Formula, Space group, Case, Functional, Result
NbNi5, #216, -, PBEsol, average DOS within approximately ±0.4 eV of the Fermi level 0.978 states/eV per atom; polycrystalline shear modulus in the Voigt-Reuss-Hill approximation 115.9 GPa; Young's modulus (Voigt–Reuss–Hill average) 299.3 GPa; elastic stiffness constant C11 376.3 GPa; elastic stiffness constant C12 169.5 GPa; elastic stiffness constant C44 125.2 GPa
CuMnO2F2, #65, -, HSEsol, average DOS within approximately ±0.4 eV of the Fermi level 0.133 states/eV per atom; spin polarization near the Fermi level 100 %; maximum local spin moment 3.257 μB
RhCo8S8, I4/mmm, "P substituting for S (5-fold site), 1 in 16", HISS, average DOS within approximately ±0.4 eV of the Fermi level 0.124 states/eV per atom
Hf2N, #58, "neutral missing N atom, supercell size: 24 atoms", HSE12s, average DOS within approximately ±0.4 eV of the Fermi level 0.363 states/eV per atom
BaSr2Pd, Cmcm, "Ca substituting for Sr, 1 in 12", MS1, average DOS within approximately ±0.4 eV of the Fermi level 0.780 states/eV per atom
Nb3W9S16Cl2Te6, Cm, far pair, r2SCAN, average DOS within approximately ±0.4 eV of the Fermi level 0.221 states/eV per atom
Ta4Al3, #191, -, HSEsol, average DOS within approximately ±0.4 eV of the Fermi level 0.582 states/eV per atom
VW2CN2, #187, -, AM05, average DOS within approximately ±0.4 eV of the Fermi level 0.352 states/eV per atom